Computed values

When the reaction C=C + HCl → C(Cl)-CH of one molecule with one C=C bond in hydrogenated amorphous carbon (a-C:H) with 36% H (modelled as C96H54) (at one 1.37 Å bond picked for a low product, with the attacked C bonded to 1 H and 2 C, and the double bond's other C to 3 C at angles of 108° and 127° to the bond, at the transition state) is calculated with r²SCAN+rVV10 (remark: the glass is a bond-switching model; the highest of 2 saddles), the partial charge of the attacked carbon from Bader analysis is 0.05 e, the Bader charge of the double bond's other C is -0.16 e, the Bader effective charge of the Cl atom originating from the molecule is -0.58 e and the Bader charge on the transferred H atom is 0.20 e.